{"compound": "amorphous WO3, OH coverage 4.1 nm⁻² (native WOx model)", "system": "reaction Mo(MeCp)(CO)2(NO) → Mo(MeCp)(CO)(NO)* + CO (Mo(MeCp)(CO)2(NO) = dicarbonyl(methylcyclopentadienyl)(nitrosyl)molybdenum), 1.46 nm² cell, gas at 10 Pa", "method": "transition-state theory on rev-vdW-DF2//r²SCAN+rVV10", "remark": "this method missed its lab check on sticking probabilities; a lower path may exist; one patch of a glass that a learned potential made; with estimated vibrations", "decadic logarithm of the rate coefficient in s⁻¹ for reaction out of the adsorbed state at 250 °C": -0.2}
{"compound": "Mo native oxide, modeled as a-MoO3 with 4.1 OH/nm²", "system": "bis(ethylcyclopentadienyl)ruthenium adsorbed on a full inhibitor layer of butylphosphonic acid (bound by BuPO3H2 + OH* → PC4H10O3* + H2O; 3.4 per nm²), 1.46 nm² cell", "method": "transition-state theory on optB88-vdW//r²SCAN+rVV10", "remark": "not checked against measurements; one patch of a glass that a learned potential made; with estimated vibrations", "molecular desorption activation energy from the local Arrhenius slope at 250 °C [eV]": 0.84, "log10 of the rate constant for non-dissociative desorption in s⁻¹ at 150 °C": 8.2, "log10 of the rate constant for non-dissociative desorption in s⁻¹ at 250 °C": 10.2, "log10 of the rate constant for non-dissociative desorption in s⁻¹ at 350 °C": 11.4}
{"compound": "clean W(110) surface", "system": "reaction HfCp2Cl2 → Hf(C5H5)2Cl* + Cl* (HfCp2Cl2 = dichlorobis(cyclopentadienyl)hafnium) at a full inhibitor layer of butanethiol (bound by BuSH → C4H9S* + ½ H2; 6.1 per nm²), less one molecule per cell,, 1.48 nm² cell, gas at 10 Pa", "method": "transition-state theory on rev-vdW-DF2//r²SCAN+rVV10", "remark": "not checked against measurements; a product has no bond to the surface, and might desorb; from a constrained structure, not a true saddle; its electronic state is in doubt; the reference layer relaxed to a lower form; with estimated vibrations", "log10 of the backward rate constant (s⁻¹) at 250 °C": 9.0}
{"compound": "amorphous Al2O3 with 7.2 OH/nm²", "system": "reaction O-H* + SiPh(OMe)3 → O-SiPh(OMe)2* + MeOH (SiPh(OMe)3 = trimethoxy(phenyl)silane), 2.22 nm² cell, gas at 10 Pa", "method": "transition-state theory on r²SCAN+rVV10", "remark": "this method missed its lab check on sticking probabilities; a higher saddle may lie on the way; an unconfirmed saddle; from a constrained structure, not a true saddle; one patch of a glass that a learned potential made; the saddle may be that of another motion; the slab has a lower form", "Arrhenius Ea of the reaction from the adsorbed state at 250 °C [eV]": 1.12, "log10 of the prefactor of the reaction from the adsorbed state in s⁻¹ at 250 °C": 11.9, "decadic logarithm of the rate coefficient in s⁻¹ for reaction out of the adsorbed state at 250 °C": 1.2, "log10 of the backward rate constant (s⁻¹) at 250 °C": 0.8, "log10 of the reaction probability per impingement at T = 250 °C": -4.9}